- CuSbTe (P213), P substituting for Te, 1 in 8: r2SCAN cell parameter a 6.493 Å, ⟨d⟩ from the doped site to its 4 NNs 2.479 Å, relative change in mean atomic volume -2.538 %
- tetragonal Ag2 Se4 W1 (I-42m): r2SCAN+rVV10 cell parameter a 5.991 Å, c 10.38 Å, volumetric mass density 6.379 g cm⁻³, average distance from each atom to its closest neighbor 2.439 Å, mean interlayer distance 5.188 Å
- monoclinic Co1 Fe3 (C2/m), Ni-on-Fe substitution (site 2 of 3), substituted fraction x = 1/24: PBEsol cell parameter a 5.614 Å, unit-cell parameter b 11.18 Å, c 2.800 Å, ⟨d⟩ from the doped site to its 8 NNs 2.440 Å, relative change in mean atomic volume -0.077 %
- monoclinic Pt2 S1 Se2 Te1 (P2_1), P-on-Se substitution (next to 2 Pt and 1 Te), 12.5% P substitution: r2SCAN+rVV10 cell parameter a 5.705 Å, unit-cell parameter b 8.471 Å, c 5.869 Å, ⟨d⟩ from the doped site to its 3 NNs 2.349 Å, relative change in mean atomic volume -2.189 %
- orthorhombic Mo1 S2 Se2 W1 (Pmn2_1), Ga-on-W substitution, substituted fraction x = 1/4: r2SCAN+rVV10 cell parameter a 3.297 Å, unit-cell parameter b 12.90 Å, c 5.669 Å, ⟨d⟩ from the doped site to its 6 NNs 2.511 Å, relative change in mean atomic volume 2.871 %
- tetragonal Ba2 Cu4 Ge3 Sn1 (P-4m2): r2SCAN cell parameter a 4.426 Å, c 10.61 Å
- tetragonal In2 Sb4 Sn1 Zn1 (I-42m): r2SCAN cell parameter a 6.432 Å, c 12.91 Å, volumetric mass density 5.599 g cm⁻³, average distance from each atom to its closest neighbor 2.726 Å, separation of the closest pair of atoms 2.661 Å
- tetragonal Bi1 La1 Ni2 Sb1 (P4/nmm): r2SCAN cell parameter a 4.568 Å, c 10.15 Å, volumetric mass density 9.206 g cm⁻³, average distance from each atom to its closest neighbor 2.693 Å, separation of the closest pair of atoms 2.485 Å
- RhPSe (P213): HSE06 cell parameter a 5.781 Å, volumetric mass density 7.317 g cm⁻³, average distance from each atom to its closest neighbor 2.310 Å, Se–neighbour distance averaged over the 4 closest atoms 2.435 Å [expt.: a = 5.795 Å (pyrite type, 298 K, ordered), density = 7.26 g/cm³ (pyrite type, 298 K, ordered, X-ray density)]
- rhombohedral Ag1 S6 V3 (R-3): PBEsol cell parameter a 5.455 Å, c 20.23 Å, volumetric mass density 4.328 g cm⁻³, average distance from each atom to its closest neighbor 2.346 Å, separation of the closest pair of atoms 2.312 Å
- orthorhombic Al1 Au2 (Pnma): r2SCAN cell parameter a 6.821 Å, unit-cell parameter b 3.249 Å, c 8.928 Å, volumetric mass density 14.13 g cm⁻³, average distance from each atom to its closest neighbor 2.647 Å, separation of the closest pair of atoms 2.635 Å
- monoclinic indium niobate, P-on-In substitution, substituted fraction x = 1/4: r2SCAN cell parameter a 4.751 Å, unit-cell parameter b 5.990 Å, c 5.122 Å, ⟨d⟩ from the doped site to its 6 NNs 2.219 Å, relative change in mean atomic volume 0.402 %
- tetragonal Ag1 Al1 Ga2 La1 (I-4m2): r2SCAN cell parameter a 4.298 Å, c 11.05 Å, volumetric mass density 6.720 g cm⁻³, average distance from each atom to its closest neighbor 2.707 Å, Al–neighbour distance averaged over the 4 closest atoms 2.630 Å
- orthorhombic barium manganese fluoride (Cmc2_1), Fe-on-Mn substitution, substituted fraction x = 1/4: HSE06 (remark: not the ground state) cell parameter a 4.236 Å, unit-cell parameter b 15.23 Å, c 5.976 Å, ⟨d⟩ from the doped site to its 6 NNs 2.090 Å, relative change in mean atomic volume -1.003 %
- HfPt2S2Se4 (P3m1), Cl substituting for S (next to 3 Hf), 1 in 8: r2SCAN+D3(BJ) cell parameter a 3.668 Å, c 16.89 Å, ⟨d⟩ from the doped site to its 3 NNs 2.660 Å, relative change in mean atomic volume 0.054 %
- trigonal Mo4 S3 Se1 Te4 (P3m1), Br-on-Te substitution (site 1 of 4), substituted fraction x = 1/12: r2SCAN+rVV10 cell parameter a 3.361 Å, c 26.64 Å, ⟨d⟩ from the doped site to its 3 NNs 2.596 Å, relative change in mean atomic volume -0.934 %